Simulation summary

crystal	symmetry	method	remark	formation energy [eV/atom]	experiment
Zr3GeO8	Pmmm, orthorhombic	r²SCAN+D3(BJ)	-	-3.16	-
BiSb3P4Te4	P1	MACE-MPA-0+D3(BJ) (machine-learned potential)	-	0.11	-
PtSe2I6	P-1	HSE06+D3(BJ)	-	-0.39	-
In2Hg2Cu2Te3S3	P1, triclinic	MACE-MPA-0 (machine-learned potential)	-	-0.29	-
Li2Al2SSe3	C2	PBEsol	-	-1.12	-
Ag2Te2S	C2/m, monoclinic	r2SCAN	-	-0.02	-
PtSe6Br2	P-1, triclinic	optB88-vdW	-	-0.19	-
AlV5	Cmmm, orthorhombic	SevenNet-l3i5 (machine-learned potential)	-	-0.08	-
Tl2AgRhH6	P-3m1	HSE06	-	0.02	-
CdNb2Cl6	C2/m, monoclinic	LDA	-	-1.57	-
TaGe	I41md, tetragonal	SCAN	-	-0.03	-
Li2Na2Cs4TeSe3	Fmm2, orthorhombic	PBEsol	-	-1.11	-
BiSc2NaO6	R3, rhombohedral	r2SCAN	-	-2.52	-
zinc-blende aluminum monophosphide	-	PET-OMat-S (machine-learned potential)	-	-0.63	formation enthalpy -39.8 kcal/mol (298 K)
Si3C	R-3m	PET-OMat-S (machine-learned potential)	-	0.27	-
AlGa3Sb2As2	Amm2, orthorhombic	LDA	-	-0.20	-
AgCaSi3	I4mm, tetragonal	optB86b-vdW	-	-0.17	-
Ba2SrSb2	P-3m1	vdW-DF2	-	-1.06	-
Sr3SiO	Imma	MACE-MPA-0+D3(BJ) (machine-learned potential)	-	-1.47	-
CdZnAgTi	P4mm, tetragonal	PET-OMAD-S (machine-learned potential)	-	-0.10	-
AgPdLa2Ge2	P-6m2, hexagonal	vdW-DF-cx	doubtful: it includes the strain energy of another functional's geometry	-0.80	-
Al2GaW	I4/mmm, tetragonal	r²SCAN+SOC	-	-0.03	-
TiZr2Te2	Cmcm, orthorhombic	rVV10	-	-0.58	-
CuAg5	P4/mmm, tetragonal	r²SCAN+SOC	-	0.05	-